Simulation summary

Task: estimate the r²SCAN+rVV10 result for LiNbS2 [R3m].
Answer: electron DOS mass 2.16 m₀, smallest principal value of the conduction-band effective mass tensor 0.53 m₀, largest principal value of the conduction-band effective mass tensor 0.75 m₀, interband spacing to the next-higher band at the electron band edge 1.06 eV, hole density-of-states effective mass 0.58 m₀ and hole effective mass in the lightest direction 0.55 m₀

Task: estimate the hybrid DFT (HSE06) result for Fe2Se3 [Imm2].
Answer: calculated minimum direct band gap 1.84 eV

Task: estimate the DFT (r2SCAN) result for SrCaNb2O6 [Pmn21].
Answer: density 5.37 g/cm³, formation energy with respect to competing phases 57 meV/atom, cohesive energy Ec 6.44 eV per atom and total density of states (TDOS) at EF 0.31 per eV per atom

Task: estimate the DFT (PBEsol) result for Ra3Mg2Hg [P-3m1].
Answer: enthalpy of formation -0.1 eV per atom